Computed values

crystal & space group & case & method & remark & maximum spin magnetic moment on a single atom [μ_B] \\
\hline
CoIr$_{9}$Ru$_{2}$ & P4/mmm & - & vdW-DF2 & doubtful & 0.005 \\
PtNi2Cu3 & P3m1 & (11-20) surface, 7.8 Å film & HISS & - & 1.002 \\